DFT results

We ran MS2 on tetragonal BaSnHf2O6 [P4/mmm, tetragonal] (remark: doubtful: it includes the strain energy of another functional's geometry) and found that its ΔHf is -3.0 eV per atom. When orthorhombic BO2N [Pmm2, orthorhombic] (at the lattice parameters of BC2N) is calculated with AM05, the electronic DOS in a window of about ±0.2 eV centered on the Fermi energy is 0.199 states/eV per atom and the avg. Fermi velocity vF is 3.144 10⁵ m/s. We ran DFT-PBEsol on a freestanding sheet of SnS2 and found that its theoretical Eg (direct) is 1.794 eV. When orthorhombic CuAgCr2Ti2S8 [Imm2, orthorhombic] (+3% [100] uniaxial strain) is calculated with DFT (LDA), the maximum local spin moment is 2.597 Bohr magnetons. When Al2PSb [R3m] is calculated with DFT-PBEsol, the volume is 25 Å³/atom. We ran PBE+U on monoclinic Mn2W2O7 [C2/m, monoclinic] and found that its ΔHf is -2.1 eV per atom. We ran rev-vdW-DF2 on trigonal HfSnS4 [P-3m1, trigonal] and found that its reciprocal of the direction-averaged inverse hole effective mass is 0.796 m₀. We ran PET-OMat-S (machine-learned potential) on HfTi2O6 [C2] and found that its volume is 21 Å³/atom. When HfZrO4 [P-4m2] is calculated with PBE0@PBE, the theoretical E_gap is 7.0 eV. We ran DFT-PBE on hexagonal NaLiS [P63/mmc, hexagonal] (remark: without LO-TO splitting) and found that its highest-frequency Γ mode without LO–TO splitting is 430 cm^-1. When cubic perovskite PbSnO3 [Pm-3m] (at 3 GPa) is calculated with DFT-PBEsol, the a-axis lattice constant is 4.051 Å, the density is 9.337 g cm⁻³, the mean nearest-neighbour distance is 2.194 Å, the distance from tin to the closest atom in its first coordination shell is 2.026 Å, the maximum distance from Sn to its first-shell neighbors is 2.026 Å and the (V − V0)/V0 is -1.745 %. Measurements on PbSnO3 (phase not stated) at ambient pressure find a density of 8.1 g/cm³. We ran mBJ on Zn4GeSi3N8 [P-4] and found that its theoretical E_gap is 3.9 eV. When cubic Ca3Pb [Pm-3m, cubic] is calculated with MS2 (remark: doubtful: the average over energy may be far from the value at the Fermi level itself, and can even change the other way), the electronic DOS in a window of about ±0.2 eV centered on the Fermi energy is 0.365 states/eV per atom and the avg. Fermi velocity vF is 1.532 10⁵ m/s. When monoclinic Hf6C5 [C2/m, monoclinic] is calculated with DFT (LDA) (remark: doubtful: it includes the strain energy of another functional's geometry), the ΔHf is -1.0 eV per atom. We ran DFT-PBEsol on trigonal AuBiSe2 [P3m1, trigonal] and found that its electronic DOS in a window of about ±0.2 eV centered on the Fermi energy is 0.259 states/eV per atom and its avg. Fermi velocity vF is 4.502 10⁵ m/s. We ran SevenNet-l3i5 (machine-learned potential) on trigonal TlAl2 [P-3m1, trigonal] (remark: doubtful: it relaxed to a cell whose proportions differ from the given one's by over 8%) and found that its frequency of the lowest Γ-point optical mode (negative values denote imaginary frequencies) is 27.23 cm^-1.